Computed values

Within r2SCAN+rVV10, SrY5Se6 (C2/m, no. 12) is found to have a unscreened plasma energy of free electrons of 4.60 eV, a least unscreened plasma energy over polarisations of 4.10 eV, a lowest plasmon of 2.49 eV, a width of clear window above plasmon of 0.00 eV, a plasmonic quality −ε1/ε2 at 633 nm of 2.3 and a sunlight absorbed by an opaque piece of 34 %. Mg2NiPdAs2 (Ibam, no. 72) was studied in DFT-r2SCAN, where its unscreened plasma energy of free electrons equals 3.16 eV, its least unscreened plasma energy over polarisations equals 2.58 eV, its lowest plasmon equals 1.70 eV, its width of clear window above plasmon equals 0.00 eV, its sunlight absorbed by an opaque piece equals 53 % and its daylight through a 10 nm film equals 52 %. Within DFT-r2SCAN, Ti3Ru2Rh (P4/mmm, no. 123) is found to have a unscreened plasma energy of free electrons of 4.21 eV, a least unscreened plasma energy over polarisations of 3.57 eV, a lowest plasmon of 10.83 eV, a sunlight absorbed by an opaque piece of 44 %, a daylight through a 10 nm film of 15 % and a width of hyperbolic range of 0.00 eV. Within DFT-r2SCAN, AgAu4Zn8 (Pmm2, no. 25) is found to have a unscreened plasma energy of free electrons of 6.46 eV, a least unscreened plasma energy over polarisations of 4.84 eV, a lowest plasmon of 11.43 eV, a plasmonic quality −ε1/ε2 at 633 nm of 0.85, a sunlight absorbed by an opaque piece of 24 % and a daylight through a 10 nm film of 21 %. Within r2SCAN+rVV10, Y5SnTe5 (C2/m, no. 12) is found to have a unscreened plasma energy of free electrons of 2.68 eV, a least unscreened plasma energy over polarisations of 2.45 eV, a lowest plasmon of 0.89 eV, a width of clear window above plasmon of 0.22 eV, a sunlight absorbed by an opaque piece of 68 % and a daylight through a 10 nm film of 51 %. Ta6Nb5Au (Immm, no. 71) was studied in DFT-r2SCAN, where its unscreened plasma energy of free electrons equals 4.01 eV, its least unscreened plasma energy over polarisations equals 3.75 eV, its lowest plasmon equals 21.30 eV, its plasmonic quality −ε1/ε2 at 633 nm equals 0.47, its sunlight absorbed by an opaque piece equals 32 % and its daylight through a 10 nm film equals 23 %. Within DFT-r2SCAN, Sc2RuRh (P4/mmm) is found to have a unscreened plasma energy of free electrons of 5.99 eV, a least unscreened plasma energy over polarisations of 5.93 eV, a lowest plasmon of 10.93 eV, a plasmonic quality −ε1/ε2 at 633 nm of 0.05, a sunlight absorbed by an opaque piece of 42 % and a daylight through a 10 nm film of 38 %. V5W4Pd (P4/mmm, no. 123) was studied in DFT-r2SCAN, where its unscreened plasma energy of free electrons equals 4.62 eV, its least unscreened plasma energy over polarisations equals 3.53 eV, its lowest plasmon equals 23.31 eV, its plasmonic quality −ε1/ε2 at 633 nm equals 0.29, its sunlight absorbed by an opaque piece equals 35 % and its daylight through a 10 nm film equals 20 %. Within DFT-r2SCAN, Sr2MgAg2 (C2/m, no. 12) is found to have a unscreened plasma energy of free electrons of 3.57 eV, a least unscreened plasma energy over polarisations of 3.35 eV, a lowest plasmon of 4.40 eV, a width of clear window above plasmon of 0.00 eV, a plasmonic quality −ε1/ε2 at 633 nm of 1.4 and a sunlight absorbed by an opaque piece of 25 %. Within DFT-r2SCAN, CaMg9Al3 (C2/m) is found to have a unscreened plasma energy of free electrons of 4.91 eV, a least unscreened plasma energy over polarisations of 4.50 eV, a lowest plasmon of 11.67 eV, a plasmonic quality −ε1/ε2 at 633 nm of 1.4, a sunlight absorbed by an opaque piece of 19 % and a daylight through a 10 nm film of 19 %. FeNi (Pmmn) was studied in DFT-r2SCAN, where its unscreened plasma energy of free electrons equals 6.46 eV, its least unscreened plasma energy over polarisations equals 5.73 eV, its lowest plasmon equals 12.55 eV, its plasmonic quality −ε1/ε2 at 633 nm equals 0.22, its sunlight absorbed by an opaque piece equals 34 % and its daylight through a 10 nm film equals 19 %. Within DFT-r2SCAN, CuNi4S8 (F-43m) is found to have a unscreened plasma energy of free electrons of 2.47 eV, a lowest plasmon of 21.51 eV, a sunlight absorbed by an opaque piece of 50 %, a daylight through a 10 nm film of 30 % and a mean interband ε2 from 800 to 2500 nm of 20. Within DFT-r2SCAN, ThMgGe2 (I4/mmm, no. 139) is found to have a unscreened plasma energy of free electrons of 2.18 eV, a least unscreened plasma energy over polarisations of 0.92 eV, a lowest plasmon of 14.68 eV, a sunlight absorbed by an opaque piece of 45 %, a daylight through a 10 nm film of 19 % and a width of hyperbolic range of 0.00 eV. La3Pd2Ga9 (Immm, no. 71) was studied in DFT-r2SCAN, where its unscreened plasma energy of free electrons equals 2.94 eV, its least unscreened plasma energy over polarisations equals 2.66 eV, its lowest plasmon equals 13.62 eV, its sunlight absorbed by an opaque piece equals 40 %, its daylight through a 10 nm film equals 17 % and its width of hyperbolic range equals 0.00 eV. Within DFT-r2SCAN, ScZr2Ru5Si2 (P4/mbm, no. 127) is found to have a unscreened plasma energy of free electrons of 2.37 eV, a lowest plasmon of 20.49 eV, a sunlight absorbed by an opaque piece of 48 %, a daylight through a 10 nm film of 19 %, a width of hyperbolic range of 0.00 eV and a mean interband ε2 from 800 to 2500 nm of 22. Nb2PtTe6 (C2/m, no. 12) was studied in r2SCAN+rVV10, where its unscreened plasma energy of free electrons equals 2.07 eV, its least unscreened plasma energy over polarisations equals 0.69 eV, its lowest plasmon equals 18.11 eV, its sunlight absorbed by an opaque piece equals 57 %, its daylight through a 10 nm film equals 32 % and its width of hyperbolic range equals 0.10 eV.